With r2SCAN meta-GGA, we obtain for PdTi4Si [#124] a bare plasma frequency ω_pl of 1.89 eV, a square root of the mean-square Fermi velocity of 1.91 ×10⁵ m/s, a product of electrical resistivity ρ and carrier mean free path λ of 28.7 ×10⁻¹⁶ Ω m², a lowest plasma frequency ω_p of 1.73 eV, an ω_p,max of 2.17 eV and a resistivity–mean free path product along the best axis of 23.2 ×10⁻¹⁶ Ω m².